First-principles data

The (103) surface of Ir2ZnB2 [I4/mmm] was studied in the study of adsorption in HSE06 (starting from r2SCAN's structures), where its HSE06 adsorption energy of H equals -0.51 eV, its HSE06 adsorption energy of S equals -1.495 eV and its hydrogen adsorption energy minus sulfur adsorption energy with the HSE06 hybrid functional equals 0.98 eV.

La₄PbSb₂ [I4̄2d] was studied in r2SCAN+rVV10, where its mean E_vac for a set of vacancies equals 1.62 eV.

Within r2SCAN+rVV10, BiMoO₄ [P2₁/c] is found to have a bulk elastic modulus of 88 GPa.

Within RPBE, the (11-20) surface of Ti2Ta3Mo4 [P-3m1] is found to have a CO adsorption energy using the revised PBE functional of Hammer, Hansen and Nørskov of -1.952 eV.

Within r2SCANh, Ca₆SnO₈ [Fm3̄m] is found to have a volume of 14.3 Å³ per atom.

Within GGA-PBEsol, SrSn3 [R-3m] (face: (0 0 1)) is found to have a (001) surface energy (lowest-energy termination) of 0.45 J m⁻² and an electron work function ϕ of the (001) facet in its energetically favoured termination of 3.50 eV.

EuGa₂Te₄ [Cccm] was studied in r2SCAN+rVV10, where its ρ_calc equals 5.97 g/cm^3, its decomposition energy (negative if stable) equals -13 meV/atom, its cohesive energy of the solid equals 3.49 eV per atom and its DOS at EF equals 0.23 per eV per atom.

Within r2SCAN+U, the (310) surface plane of TiV₂O₄ [Fd3̄m] (remark: with the H2O split) is found to have an Ead of H₂O on a metal(loid) cation of -2.77 eV and a H₂O adsorption energy minus NH₃ adsorption energy on a metal/metalloid cation of -1.33 eV.